Crystal	Symmetry	System	Method	Substitutional energy [eV]
Cs₃H₂Br	P3̄m1, trigonal	Rb at the Cs position (Rb(Cs)) (next to 6 H), 1-in-12 replacement	PBEsol	0.10
SnGe₂	Cm, monoclinic	Sb at the Ge position (Sb(Ge)) (site 6 of 8), 1-in-24 replacement	SevenNet-l3i5 (machine-learned potential)	0.25
Al₉CuAgTi	P4mm, tetragonal	Cd at the Al position (Cd(Al)) (next to 8 Al, 2 Cu and 2 Ti), 1-in-36 replacement	HSE06	0.47
Ge₂BiInTe₅	P3m1, trigonal	Zn at the In position (Zn(In)), 1-in-4 replacement	rVV10	-0.02